formula & case & method & shortest bond length P-N [Å] & longest bond length P-N [Å] \\
\hline
gaseous tris(dimethylamino)phosphine (P(NMe2)3) & P atom (bonded to 3 N), gas phase, single molecule & r2SCAN+rVV10 & 1.70 & 1.74 \\